With HSE06, we obtain for a substitutional gallium impurity at the mercury site (site 1 of 2) in MgHg3Se4 (#121) (sublattice concentration 1/12) a calculated width of the largest electronic gap close to EF of 0.676 eV and a calculated gap between the highest occupied and lowest unoccupied levels of 0.000 eV. Calculations on a neutral tin vacancy defect in Cs2SnHgBr6 (#225) (40-atom supercell) with HSE06+SOC yield a calculated width of the largest electronic gap close to EF of 0.671 eV, a largest on-site spin moment of 0.196 μB and a maximum magnitude of the site-projected orbital moment of 0.005 μB. With r2SCANh, we obtain for a substitutional yttrium impurity at the bismuth site in rhombohedral BiAlO3 (#161) (sublattice concentration 1/8) a calculated width of the largest electronic gap close to EF of 4.217 eV and a calculated gap between the highest occupied and lowest unoccupied levels of 4.217 eV. Calculations on RbNaS (#129) with HSE06 yield a calculated width of the largest electronic gap close to EF of 3.409 eV and a calculated gap between the highest occupied and lowest unoccupied levels of 3.409 eV. Calculations on a neutral Sc vacancy (site 1 of 2) in YSc3Al2N6 (C2/m) (36-atom cell) with HSE06 yield a calculated width of the largest electronic gap close to EF of 1.877 eV and a calculated gap between the highest occupied and lowest unoccupied levels of 0.000 eV. With M08-SO, we obtain for a substitutional niobium impurity at the zinc site in rock-salt zinc oxide (sublattice concentration 1/16) (remark: doubtful: the moment doesn't fit the electron count, so bands are partly filled on this k-mesh) a calculated width of the largest electronic gap close to EF of 3.917 eV, a calculated gap between the highest occupied and lowest unoccupied levels of 0.000 eV, a total spin moment ms of the cell of 2.75 μB and a largest on-site spin moment of 2.009 μB. In experiments on undoped ZnO (phase not stated), the band gap is 3.37 eV (bulk literature value). With GW (G0W0 from HSE06), we obtain for InGaAs2 (P-4m2) a calculated width of the largest electronic gap close to EF of 0.807 eV and a calculated gap between the highest occupied and lowest unoccupied levels of 0.807 eV. Experimentally, Ga0.5In0.5As (alloy) has a band gap of 0.8 eV (polycrystal, 100 K, direct, n = 5e16 to 2.5e18 cm-3, photoconductivity). Calculations on a substitutional lead impurity at the scandium site in Sc6TeO12 (#148) (sublattice concentration 1/12) with r2SCAN+rVV10 (remark: doubtful: the cell isn't fully relaxed) yield a calculated width of the largest electronic gap close to EF of 1.815 eV and a calculated gap between the highest occupied and lowest unoccupied levels of 0.234 eV.